Calculated properties

| compound | space group | case | functional | result |
|---|---|---|---|---|
| SnHfSiO6 | P2, no. 3 | under 1.5 GPa pressure | GGA-PBEsol | longest distance from Sn to its first shell of neighbours 1.923 Å; change in volume -2.031 % |
| VSnS3Se | P2_1/m, no. 11 | ε_[001] = -1.5%, uniaxial | PBE+D3(BJ) | longest distance from Sn to its first shell of neighbours 2.713 Å; mean transverse strain 0.256 % |
| SnGeSi | Cm, no. 8 | biaxially strained by +1.6% in the (100) plane | GGA-PBE | longest distance from Sn to its first shell of neighbours 2.797 Å; strain normal to the (100) plane -1.057 % |
| lanthanum lead tin sulfide La2PbSnS6 | P2_1/c, no. 14 | ε_[100] = -1.2%, uniaxial | GGA-PBEsol | longest distance from Sn to its first shell of neighbours 2.779 Å; mean transverse strain 0.413 % |
| Co-Au-Sn compound CoAuSn8 | C222, no. 21 | ε_[100] = -3%, uniaxial | GGA-PBEsol | longest distance from Sn to its first shell of neighbours 3.227 Å; mean transverse strain 0.908 % |
| SnGeO4 | Pmn2_1, no. 31 | - | GGA-PBE | longest distance from Sn to its first shell of neighbours 2.101 Å |
| Ni-Cu-Sn compound Ni3Cu3Sn2 | Amm2, no. 38 | - | GGA-PBE | longest distance from Sn to its first shell of neighbours 2.758 Å |
| Ag-Cu-Sn compound Ag5CuSn2 | Pmm2, no. 25 | ε_[100] = -2.4%, uniaxial | GGA-PBE | longest distance from Sn to its first shell of neighbours 3.150 Å; mean transverse strain 1.067 % |
| hafnium tin oxide HfSnO4 | Pmma, no. 51 | biaxially strained by -3% in the (100) plane | r²SCAN | longest distance from Sn to its first shell of neighbours 2.085 Å; strain normal to the (100) plane 2.152 % |
| Sr2PbSnO6 | C2/m | +4.5% biaxial strain in the (001) plane | GGA-PBE | longest distance from Sn to its first shell of neighbours 2.148 Å; strain normal to the (001) plane -3.331 % |
| cadmium tin magnesium oxide Cd2SnMgO4 | Pmm2, no. 25 | biaxially strained by -0.8% in the (001) plane | GGA-PBE | longest distance from Sn to its first shell of neighbours 2.247 Å; strain normal to the (001) plane 1.278 % |
| tin platinum sulfide SnPtS4 | C2/m, no. 12 | ε_[001] = -1.5%, uniaxial | PBE+D3(BJ) | longest distance from Sn to its first shell of neighbours 2.581 Å; mean transverse strain 0.559 % |